DFT results

Within r2SCAN+rVV10, LaBi5 (Cmmm) is found to have a formation energy from the elements of -0.4 eV per atom.

Within DFT-r2SCAN, TlCuTcF₆ (P312) is found to have a formation energy from the elements of -2.1 eV per atom.

Within r2SCAN+rVV10, Zr₂IBr₅ (Amm2) is found to have a formation energy from the elements of -1.5 eV per atom.

La₂Pt₄GaSi₃ (P4̄m2) was studied in DFT-r2SCAN, where its formation energy from the elements equals -1.2 eV per atom.

C₈H₁₂CdN₈O₄ (P2₁/c) was studied in r2SCAN+rVV10, where its formation energy from the elements equals -0.3 eV per atom.

HoMo₆S₈ (R3̄) was studied in DFT-r2SCAN, where its formation energy from the elements equals -1.1 eV per atom.

Ba₃P₃O₁₀Cl (Pca2₁) was studied in DFT-r2SCAN, where its formation energy from the elements equals -2.9 eV per atom.

RbNa₂SbF₆ (R3) was studied in DFT-r2SCAN, where its formation energy from the elements equals -2.8 eV per atom.

Na₂RuH₂F₈ (C2/m) was studied in DFT-r2SCAN, where its formation energy from the elements equals -2.3 eV per atom.

Within DFT-r2SCAN, Au₄Ga₃Sb₃ (P3m1) is found to have a formation energy from the elements of -0.1 eV per atom.

C₁₄H₁₈Cl₄ (P2₁/c) was studied in r2SCAN+rVV10, where its formation energy from the elements equals -0.2 eV per atom.

η-carbide-type Zr₃Zn₃O was studied in DFT-r2SCAN, where its formation energy from the elements equals -1.1 eV per atom.

SnTe2 (P63mc) was studied in r2SCAN+rVV10, where its formation energy from the elements equals -0.2 eV per atom.

Ta₅Al₃B (P6₃/mcm) was studied in DFT-r2SCAN, where its formation energy from the elements equals -0.4 eV per atom.

Within r2SCAN+rVV10, Co₂TaTe₃ (P2₁/m) is found to have a formation energy from the elements of -0.2 eV per atom.

Na₃SmTm₂O₆ (C2/m) was studied in DFT-r2SCAN, where its formation energy from the elements equals -3.1 eV per atom.

NaGaSn2Br6 (R3) was studied in r2SCAN+rVV10, where its formation energy from the elements equals -0.9 eV per atom.

Within DFT-r2SCAN, TaNiGe (P4/nmm) is found to have a formation energy from the elements of -0.4 eV per atom.

Pt₄Ge₃Si (Pm) was studied in DFT-r2SCAN, where its formation energy from the elements equals -0.5 eV per atom.

SrInPaO₅ (C2/c) was studied in DFT-r2SCAN, where its formation energy from the elements equals -3.0 eV per atom.

Zr₂Al₃Si₂ (C2/m) was studied in DFT-r2SCAN, where its formation energy from the elements equals -0.5 eV per atom.

Within DFT-r2SCAN, ZrNiPtIn (F4̄3m) is found to have a formation energy from the elements of -0.7 eV per atom.

Within DFT-r2SCAN, Lu₂PuO₆ (Immm) is found to have a formation energy from the elements of -3.3 eV per atom.

La₃Pd₇Sb₄ (C2/m) was studied in DFT-r2SCAN, where its formation energy from the elements equals -1.0 eV per atom.

Cs2KCrH6 (Fm-3m) was studied in DFT-r2SCAN, where its formation energy from the elements equals -0.3 eV per atom.

Within DFT-r2SCAN, Rh₃CuB₂ (C2/m) is found to have a formation energy from the elements of -0.2 eV per atom.

Within DFT-r2SCAN, Ni₁₀Sn₅P₃ (P1̄) is found to have a formation energy from the elements of -0.4 eV per atom.

Heusler Fe2CrGa (Fm-3m) was studied in DFT-r2SCAN, where its formation energy from the elements equals 0.1 eV per atom.

Within DFT-r2SCAN, Sr₄CaAu₂O₈ (I4/mmm) is found to have a formation energy from the elements of -2.2 eV per atom.

Within DFT-r2SCAN, LiCuHfSe₃ (P2₁/m) is found to have a formation energy from the elements of -1.2 eV per atom.

Within DFT-r2SCAN, TiNi₄Rh (P6/mmm) is found to have a formation energy from the elements of -0.3 eV per atom.

Within DFT-r2SCAN, RaTc₂P₂ (I4/mmm) is found to have a formation energy from the elements of -0.8 eV per atom.